Q: What does r²SCAN+rVV10 give for a surface O atom (bonded to 2 Hf; accepting an H bond from N; 1.4 Å below the adsorbate-free surface's top heavy atom) beside reacted Zr(NMe2)4 (turned into C8H25N4Zr (with H from the slab, on Hf and O)) on amorphous HfO2 with 6.7 OH per nm² (coverage 0.84 per nm²) (remark: one small patch, and a learned potential made the glass; other products may be lower)?
A: The shortest bond length O-Hf is 2.00 Å, the longest bond length O-Hf is 2.02 Å and the hydrogen-bond length from H to its acceptor (accepted from N) is 1.72 Å.